Calculated properties

[DFT-HSE06] CdY2Ge2 (P4/mbm, no. 127): theoretical energy band gap = 0.00 eV